When a pair of neutral Ga and Se atoms in vacuum (lowest-lying state found, measured from the free-atom dissociation limit) is calculated with scalar-relativistic r²SCAN (remark: not checked against measurements), the interatomic potential at 0.25 Å is 10688.7 eV, the interatomic potential at 0.3 Å is 7004.8 eV, the interatomic potential at 0.35 Å is 4627.6 eV, the interatomic potential at 0.4 Å is 3198.6 eV, the interatomic potential at 0.45 Å is 2297.0 eV and the interatomic potential at 0.5 Å is 1672.9 eV.